Task: estimate the DFT-PBEsol result for Mg2Pd (#139).
Answer: average DOS within approximately ±0.2 eV of the Fermi level 0.369 states/eV per atom, average Fermi velocity 8.621 10⁵ m/s, isotropically averaged Drude plasma energy 7.078 eV, intraband plasma energy for polarisation parallel to the basal plane 7.284 eV, Drude plasma frequency for light polarized along c 6.647 eV and direction-averaged resistivity scaling figure of merit (ρ_0λ) 9.826 10⁻¹⁶ Ω m²